Simulation summary

| Compound | Method | Remark | Result |
|---|---|---|---|
| oxygen interstitial defect in amorphous In-Ga-Zn oxide of metal composition In:Ga:Zn = 1:4:1 | r2SCAN | a learned potential made the glass; not checked against measurements, and a related check on crystals missed | spread (1σ) of the 0/-2 defect transition level over sites 0.25 eV; SD over sites of the (0/-2) CTL above the VBM 0.35 eV |
| V_O+2H complex in a-InGaZnO (In:Ga:Zn = 4:2:3) | HSE06 | a learned potential made the glass; not checked against measurements; the RPA puts such levels lower in energy | spread (1σ) of the +2/0 defect transition level over sites 0.16 eV; site-to-site variation (standard deviation) of the +2/0 level, after any energetically favourable hop at each charge 0.23 eV |
| V_O filled by two H in amorphous In-Zn-O, In:Zn = 1:5 | HSE06 | a learned potential made the glass; not checked against measurements; the RPA puts such levels lower in energy | spread (1σ) of the +2/0 defect transition level over sites 0.15 eV; site-to-site variation (standard deviation) of the +2/0 level, after any energetically favourable hop at each charge 0.15 eV |
| oxygen vacancy in amorphous indium–gallium–zinc oxide (In:Ga:Zn atomic ratio 10:1:1) | HISS | a learned potential made the glass; not checked against measurements; leaves out sites that trap nothing; some of its traps are shallow in r2SCAN, and may ionise in a larger cell | spread (1σ) of the +2/0 defect transition level over sites 0.46 eV; site-to-site variation (standard deviation) of the +2/0 level, after any energetically favourable hop at each charge 0.35 eV; site-to-site standard deviation of the ε(+2/0) charge-transition level, both charge states at the same site 0.38 eV |
| an O vacancy in amorphous Ga2O3 | HSE06 (relaxed in HSE06) | a learned potential made the glass; not checked against measurements; the RPA puts such levels lower in energy | spread (1σ) of the +2/0 defect transition level over sites 0.39 eV; site-to-site variation (standard deviation) of the +2/0 level, after any energetically favourable hop at each charge 0.30 eV; site-to-site standard deviation of the ε(+2/0) charge-transition level, both charge states at the same site 0.35 eV |
| V_O filled by two H in amorphous In-Ga-O, In:Ga = 2:1 | HISS | a learned potential made the glass; not checked against measurements | spread (1σ) of the +2/0 defect transition level over sites 0.19 eV; site-to-site variation (standard deviation) of the +2/0 level, after any energetically favourable hop at each charge 0.22 eV |
| O at an interstitial site in amorphous In-Zn oxide (In:Zn = 1:1 at. ratio) | HSE06 (relaxed in HSE06) | a learned potential made the glass; not checked against measurements, and a related check on crystals missed; the sites that gave a value needn't be typical | spread (1σ) of the 0/-1 defect transition level over sites 0.19 eV; SD over sites of the (0/-1) CTL above the VBM 0.23 eV |
| an O vacancy holding two H in amorphous In-Ga-Zn oxide (In:Ga:Zn = 5:1:6) | DD-PBE0 | a learned potential made the glass; not checked against measurements; some of its traps are shallow in r2SCAN, and may ionise in a larger cell | spread (1σ) of the +2/0 defect transition level over sites 0.24 eV; site-to-site variation (standard deviation) of the +2/0 level, after any energetically favourable hop at each charge 0.30 eV |
| hydrogen interstitial defect in amorphous In-Ga-Zn oxide of metal composition In:Ga:Zn = 1:1:4 | HSE06 | a learned potential made the glass; not checked against measurements; the RPA puts such levels lower in energy; some of its traps are shallow in r2SCAN, and may ionise in a larger cell | spread (1σ) of the +1/-1 defect transition level over sites 0.22 eV; site-to-site variation (standard deviation) of the +1/-1 level, after any energetically favourable hop at each charge 0.23 eV |
| H at an interstitial site in amorphous Ga-Zn oxide (Ga:Zn = 1:5 at. ratio) | r2SCAN | a learned potential made the glass; not checked against measurements; the RPA puts such levels lower in energy | standard deviation across defect sites of the +1/-1 thermodynamic transition level (non-hydride configurations excluded at charge -1) 0.20 eV |
| interstitial H in amorphous In-Ga-Zn oxide (In:Ga:Zn = 5:1:3) | HSE06 (relaxed in HSE06) | a learned potential made the glass; not checked against measurements; the RPA puts such levels lower in energy | standard deviation across defect sites of the +1/-1 thermodynamic transition level (non-hydride configurations excluded at charge -1) 0.19 eV |
| N_O in amorphous In-Ga-Zn-O (In:Ga:Zn = 2:2:1) | HSE06 | a learned potential made the glass; not checked against measurements, and a related check on crystals missed; a single hole may be bound too weakly | spread (1σ) of the +1/0 defect transition level over sites 0.37 eV; spread (1σ) of the 0/-1 defect transition level over sites 0.34 eV; SD over sites of the (+1/0) CTL above the VBM 0.37 eV; SD over sites of the (0/-1) CTL above the VBM 0.38 eV |
| H at an interstitial site in amorphous In-Zn oxide (In:Zn = 1:2 at. ratio) | DD-PBE0 | a learned potential made the glass; not checked against measurements; some of its traps are shallow in r2SCAN, and may ionise in a larger cell | spread (1σ) of the +1/-1 defect transition level over sites 0.22 eV; site-to-site variation (standard deviation) of the +1/-1 level, after any energetically favourable hop at each charge 0.21 eV; standard deviation across defect sites of the +1/-1 thermodynamic transition level (non-hydride configurations excluded at charge -1) 0.19 eV |
| Cl_O in amorphous In-Ga-Zn-O (In:Ga:Zn = 3:1:1) | DD-PBE0 | a learned potential made the glass; not checked against measurements; some sites trap no further electrons; some of its traps are shallow in r2SCAN, and may ionise in a larger cell | spread (1σ) of the +1/-1 defect transition level over sites 0.36 eV |
| Cl on O's site in amorphous InGaZnO4 of low density (5.24 g/cm³) | r2SCAN | a learned potential made the glass; not checked against measurements; some of its traps are shallow in r2SCAN, and may ionise in a larger cell | spread (1σ) of the +1/-1 defect transition level over sites 0.22 eV |
| O-site vacancy in 5:1 In:Zn amorphous oxide (cation atomic ratio) | r2SCAN | a learned potential made the glass; not checked against measurements; the RPA puts such levels lower in energy; leaves out sites that trap nothing; some of its traps are shallow in r2SCAN, and may ionise in a larger cell | spread (1σ) of the +2/0 defect transition level over sites 0.46 eV; site-to-site variation (standard deviation) of the +2/0 level, after any energetically favourable hop at each charge 0.36 eV; site-to-site standard deviation of the ε(+2/0) charge-transition level, both charge states at the same site 0.42 eV |
| O vacancy holding one H in amorphous Ga-Zn oxide (Ga:Zn = 1:2) | HISS | a learned potential made the glass; not checked against measurements; some of its traps are shallow in r2SCAN, and may ionise in a larger cell | spread (1σ) of the +1/-1 defect transition level over sites 0.24 eV; site-to-site variation (standard deviation) of the +1/-1 level, after any energetically favourable hop at each charge 0.29 eV |
| interstitial H in amorphous In-Ga-Zn oxide (In:Ga:Zn = 3:2:1) | HISS | a learned potential made the glass; not checked against measurements; some of its traps are shallow in r2SCAN, and may ionise in a larger cell | spread (1σ) of the +1/-1 defect transition level over sites 0.20 eV; site-to-site variation (standard deviation) of the +1/-1 level, after any energetically favourable hop at each charge 0.19 eV |
| F occupying the oxygen site in a-In2O3 | DD-PBE0 | a learned potential made the glass; not checked against measurements; some sites trap no further electrons; some of its traps are shallow in r2SCAN, and may ionise in a larger cell | spread (1σ) of the +1/-1 defect transition level over sites 0.42 eV |
| V_O+2H complex in a-InGaZnO (In:Ga:Zn = 2:3:1) | HSE06 | a learned potential made the glass; not checked against measurements; the RPA puts such levels lower in energy | spread (1σ) of the +2/0 defect transition level over sites 0.16 eV; site-to-site variation (standard deviation) of the +2/0 level, after any energetically favourable hop at each charge 0.21 eV |
| oxygen interstitial defect in amorphous In-Ga-Zn oxide of metal composition In:Ga:Zn = 1:3:6 | HSE06 (relaxed in HSE06) | a learned potential made the glass; not checked against measurements, and a related check on crystals missed | spread (1σ) of the 0/-2 defect transition level over sites 0.12 eV; spread (1σ) of the 0/-1 defect transition level over sites 0.20 eV; spread (1σ) of the -1/-2 defect transition level over sites 0.24 eV; SD over sites of the (0/-2) CTL above the VBM 0.22 eV; SD over sites of the (0/-1) CTL above the VBM 0.26 eV; SD over sites of the (-1/-2) CTL above the VBM 0.32 eV |
| N_O in amorphous In-Ga-Zn-O (In:Ga:Zn = 2:1:3) | DD-PBE0 | a learned potential made the glass; not checked against measurements, and a related check on crystals missed; a single hole may be bound too weakly | spread (1σ) of the +1/0 defect transition level over sites 0.33 eV; spread (1σ) of the 0/-1 defect transition level over sites 0.43 eV; SD over sites of the (+1/0) CTL above the VBM 0.31 eV; SD over sites of the (0/-1) CTL above the VBM 0.41 eV |
| an O vacancy in amorphous In-Zn oxide (In:Zn = 1:3) | DD-PBE0 | a learned potential made the glass; not checked against measurements; leaves out sites that trap nothing; some of its traps are shallow in r2SCAN, and may ionise in a larger cell | spread (1σ) of the +2/0 defect transition level over sites 0.30 eV; site-to-site variation (standard deviation) of the +2/0 level, after any energetically favourable hop at each charge 0.28 eV; site-to-site standard deviation of the ε(+2/0) charge-transition level, both charge states at the same site 0.22 eV |
| interstitial H in amorphous In-Ga oxide (In:Ga = 3:1) | DD-PBE0 | a learned potential made the glass; not checked against measurements; some of its traps are shallow in r2SCAN, and may ionise in a larger cell | spread (1σ) of the +1/-1 defect transition level over sites 0.22 eV; site-to-site variation (standard deviation) of the +1/-1 level, after any energetically favourable hop at each charge 0.19 eV; standard deviation across defect sites of the +1/-1 thermodynamic transition level (non-hydride configurations excluded at charge -1) 0.20 eV |